Q: What does SevenNet-l3i5 (machine-learned potential) give for LaBiAl2O6 in P4/mmm (remark: without LO-TO splitting)?
A: The highest Γ-point phonon frequency is 681 cm^-1.

Task: estimate the GGA-PBE result for TiSi2O6 in C222 (at 3 gigapascals).
Answer: calculated min. direct gap 4.318 eV

Task: estimate the MEAM (force field) result for MgAl2 in Fd-3m (+1.5% biaxial strain in the (001) plane, other dimensions held) (remark: without LO-TO splitting).
Answer: highest Γ-point phonon frequency 391 cm^-1

Task: estimate the PBE+D3(BJ) result for 1T-TiSe2 ((0001) in-plane biaxial strain of -1.2%).
Answer: perpendicular strain ε_⊥ along the (0001) normal 0.645 %

Task: estimate the AM05 result for ordered Cd2Ge0.5Si0.5O4 in P3m1.
Answer: atomic volume 13.7 A^3/atom

Q: What does LDA give for CuZn3O4 in Cm?
A: The net magnetization is 0.12 μB per atom.

Q: What does rVV10 give for TiCoCl6 in R3?
A: The atomic volume is 22.8 A^3/atom.

Task: estimate the GGA-PBEsol result for ordered In1.5Ga1.5N2As in P3m1 (uniaxial strain ε = +2.25% along [0001]).
Answer: average DOS within approximately ±0.4 eV of the Fermi level 0.195 states/eV per atom, strain-induced change in total energy 4.172 meV per atom and σ (uniaxial, tension positive) 3.576 GPa

Task: estimate the PBE+U result for Mn2Tl3V3O14 in P31m.
Answer: largest single-site spin moment (m_max) 1.900 Bohr magnetons

Q: What does SCAN give for Ti in Im-3m?
A: The average DOS within approximately ±0.2 eV of the Fermi level is 2.207 states/eV per atom, the average v_F is 3.049 10⁵ m/s and the energy difference ΔE with respect to the P6/mmm phase is 149.2 meV per atom.

Task: estimate the HSE06 result for ScGaSb2 in P3m1.
Answer: calculated min. direct gap 1.213 eV

Q: What does GGA-PBEsol give for Bi2ScAlO6 in P4/mmm (remark: doubtful)?
A: The hole effective mass (harmonic mean over directions) is 1.422 m0.

Task: estimate the r²SCAN+D3(BJ) result for ordered MoS0.5Se1.5 in Pmn2_1 ((001) in-plane biaxial strain of -0.8%).
Answer: atomic volume 19.6 A^3/atom

Q: What does revPBE give for Sr3HfSnO7 in I4mm (+2.25% biaxial strain in the (001) plane, other dimensions held)?
A: The hole effective mass (harmonic mean over directions) is 1.408 m0.

Q: What does PBE+D3(BJ) give for ZrPtSe4 in P-3m1?
A: The average DOS within approximately ±0.2 eV of the Fermi level is 0.175 states/eV per atom, the free-carrier plasma energy averaged over all directions is 1.566 eV, the unscreened plasma energy in the basal plane is 1.655 eV, the c-axis Drude plasma frequency is 1.373 eV, the direction-averaged ρλ is 67.64 10⁻¹⁶ Ω m² and the in-plane ρλ product is 57.29 10⁻¹⁶ Ω m².

Q: What does rev-vdW-DF2 give for CdI2-type FeBr2 in P-3m1 (uniaxial strain ε = +1% along [11-20])?
A: The avg. transverse strain ε_T is -0.254 %.

Q: What does GGA-PBE give for CuGaTi2Se6 in P4/mmm?
A: The calculated band gap is 0.00 eV.

Q: What does GGA-PBEsol give for NbMoSe2S2 in P3m1?
A: The density of states at the Fermi level is 0.486 states/eV per atom.

Task: estimate the GW (G0W0@PBE) result for BaSe in Fm-3m (keeping the BaTe lattice).
Answer: calculated band gap 3.30 eV
Experimentally, unstrained BaSe (NaCl type, Fm-3m) has a band gap of 3.42 eV (single crystal, 2 K, indirect, X conduction band to Gamma valence band).

Q: What does GGA-PBE give for simple cubic Bi in Pm-3m?
A: The theoretical density is 9.855 g/cm^3, the avg. NN distance r_NN is 3.278 angstrom, the lattice parameter along the a axis is 3.278 angstrom and the mean distance d_avg of the 6 nearest atoms from the Bi site is 3.278 angstrom.
Experiment gives Bi (rhombohedral, R-3m) a density of 9.8 g/cm³ (298 K).

Task: estimate the PBE0 result for ordered Ge0.25Si0.75 in R3m ((0001) in-plane biaxial strain of +2.4%).
Answer: calculated min. direct gap 1.820 eV

Q: What does HSE06@PBE give for ZrNBr in Pmmn?
A: The calculated band gap is 3.12 eV.

Q: What does LDA give for SnSi2Ge3 in Cm (44% unlike-species pairs, Cm ordering)?
A: The atomic volume is 22.6 A^3/atom.

Q: What does GGA-PBEsol give for GaAl2 in P-3m1?
A: The atomic volume is 16.7 A^3/atom.